When AlSi2P in I-42d is calculated with diffusion Monte Carlo on cohesion (with LDA's fixed nodes), the cohesive energy by diffusion Monte Carlo is 4.04 eV per atom.

We ran diffusion Monte Carlo on cohesion (with LDA's fixed nodes) on CsCa(N3)3·H2O in P-1 and found that its cohesive energy by diffusion Monte Carlo is 4.07 eV per atom.

When scandium chloride (ScCl3) in C2/m is calculated with diffusion Monte Carlo on cohesion (with LDA's fixed nodes), the cohesive energy by diffusion Monte Carlo is 4.43 eV per atom. In the lab, ScCl3 (R-3) shows a cohesive energy of 4.45 eV per atom (heats of formation).

We ran diffusion Monte Carlo on cohesion (with LDA's fixed nodes) on paratellurite (tellurium dioxide) and found that its cohesive energy by diffusion Monte Carlo is 3.53 eV per atom. Experiment gives it a cohesive energy of 241.8 kcal/mol.

We ran diffusion Monte Carlo on cohesion (with LDA's fixed nodes) on SbSiTe3 in R-3 and found that its cohesive energy by diffusion Monte Carlo is 3.00 eV per atom.

We ran diffusion Monte Carlo on cohesion (with LDA's fixed nodes) on bcc sulfur hexafluoride in Im-3m and found that its cohesive energy by diffusion Monte Carlo is 3.00 eV per atom.

When Ba2H3I in P-3m1 is calculated with diffusion Monte Carlo on cohesion (with LDA's fixed nodes), the cohesive energy by diffusion Monte Carlo is 3.16 eV per atom.

We ran diffusion Monte Carlo on cohesion (with LDA's fixed nodes) on Ba2B2O5 in P21/c and found that its cohesive energy by diffusion Monte Carlo is 6.29 eV per atom.

When icosahedral boron arsenide (B6As) is calculated with diffusion Monte Carlo on cohesion (with LDA's fixed nodes), the cohesive energy by diffusion Monte Carlo is 5.81 eV per atom.

We ran diffusion Monte Carlo on cohesion (with LDA's fixed nodes) on cesium aluminate (CsAlO2) in Fd-3m and found that its cohesive energy by diffusion Monte Carlo is 5.28 eV per atom.

We ran diffusion Monte Carlo on cohesion (with LDA's fixed nodes) on Ba4Si3Br2 in P21/c and found that its cohesive energy by diffusion Monte Carlo is 3.907 eV per atom.

We ran diffusion Monte Carlo on cohesion (with LDA's fixed nodes) on Sr2BN2Cl in Pnma and found that its cohesive energy by diffusion Monte Carlo is 5.14 eV per atom.

We ran diffusion Monte Carlo on cohesion (with LDA's fixed nodes) on SeS7 in P1 and found that its cohesive energy by diffusion Monte Carlo is 2.81 eV per atom.

We ran diffusion Monte Carlo on cohesion (with LDA's fixed nodes) on AsSCl in P21/c and found that its cohesive energy by diffusion Monte Carlo is 2.85 eV per atom.

We ran diffusion Monte Carlo on cohesion (with LDA's fixed nodes) on ferroelectric RbH2PO4 in Fdd2 and found that its cohesive energy by diffusion Monte Carlo is 4.49 eV per atom.

When Mg2C3 in C2/m is calculated with diffusion Monte Carlo on cohesion (with LDA's fixed nodes), the cohesive energy by diffusion Monte Carlo is 5.04 eV per atom.

We ran diffusion Monte Carlo on cohesion (with LDA's fixed nodes) on ScSbTe3 in R3m and found that its cohesive energy by diffusion Monte Carlo is 3.516 eV per atom.

When Ba6ZrS8 in Fm-3m is calculated with diffusion Monte Carlo on cohesion (with LDA's fixed nodes), the cohesive energy by diffusion Monte Carlo is 5.02 eV per atom.

We ran diffusion Monte Carlo on cohesion (with LDA's fixed nodes) on CaSeO3 in P21 and found that its cohesive energy by diffusion Monte Carlo is 4.53 eV per atom.

We ran diffusion Monte Carlo on cohesion (with LDA's fixed nodes) on CaMg2As2 in P-3m1 and found that its cohesive energy by diffusion Monte Carlo is 3.237 eV per atom.

When BaAl2O(BO3)2 in R32 is calculated with diffusion Monte Carlo on cohesion (with LDA's fixed nodes), the cohesive energy by diffusion Monte Carlo is 6.49 eV per atom.

We ran diffusion Monte Carlo on cohesion (with LDA's fixed nodes) on halite (sodium chloride) and found that its cohesive energy by diffusion Monte Carlo is 3.35 eV per atom. In the lab, it shows a cohesive energy of 3.25 eV per atom (rock-salt).

We ran diffusion Monte Carlo on cohesion (with LDA's fixed nodes) on Ba2PCl in R-3m and found that its cohesive energy by diffusion Monte Carlo is 4.04 eV per atom.

We ran diffusion Monte Carlo on cohesion (with LDA's fixed nodes) on Na3BrCl2 in P-3m1 and found that its cohesive energy by diffusion Monte Carlo is 3.26 eV per atom.